DFT results

## Al8Fe4Gd (I4/mmm, no. 139)
PBE+U results
volume: 14.7 Å3/atom

## TaRuAgO6 (P312)
GGA-PBEsol results
volume: 12.0 Å3/atom

## BaSrNi2Zn2Ge4 (C222), at 8 GPa
GGA-PBEsol results
volume: 17.3 Å3/atom

## Ag2LaPb2 (I4/mmm, no. 139)
SCAN+rVV10 results
volume: 25.7 Å3/atom